According to r2SCAN ΔSCF on r2SCAN+rVV10 geometries, an F atom (in F5W; bonded to W; F-W 1.87 Å) of the adsorbed product of the step O-H* + WF6 → O-WF5* + HF on GaAs(110) with one OH adsorbed at each top-layer Ga site and one H at each top-layer As site (at a coverage of 0.74/nm²) (remark: not checked against measurements; the surface is metastable, as it has a lower form; the product may have lower forms) has an initial-state contribution to the F 1s core-level shift relative to F bonded to W in gas-phase WF₆ of -2.08 eV.
According to r2SCAN ΔSCF on r2SCAN+rVV10 geometries, an F atom (in F3S, which has no bond to the surface; bonded to S; F-S 1.58 Å; one of 2 alike) of reacted SF6 (split into F3S (with no bond to the surface) and 3 × F (on Al)) on clean Al(111) surface (at a coverage of 0.91/nm²) (remark: not checked against measurements; other products may be lower) has a F 1s BE shift, initial-state part (adsorbate-free surface WF added, reference: F bonded to S in gas-phase SF₆) of -0.54 eV.
According to r2SCAN ΔSCF on r2SCAN+rVV10 geometries, an F atom (bonded to Ta; F-Ta 1.88 Å; one of 3 alike) of intact adsorbed TaF5 on bare Si(100), with buckled dimers (p(2×2)) (coverage 0.85 per nm²) (remark: not checked against measurements; partly dissociated, with a bond stretched by over 18%) has an initial-state term of the F 1s core-level binding-energy shift relative to F with an Ta neighbour in gaseous TaF₅, averaged over 5 such atoms of -0.35 eV.
At the r2SCAN ΔSCF on r2SCAN+rVV10 geometries level, an F atom (in FXe; bonded to Xe) of reacted XeF2 (split into FXe (on O) and F (on In)) on bare bixbyite In2O3(111) (coverage 0.56 per nm²) (remark: not checked against measurements; other products may be lower) shows an initial-state contribution to the F 1s core-level shift relative to F bonded to Xe in gas-phase XeF₂ of -0.84 eV.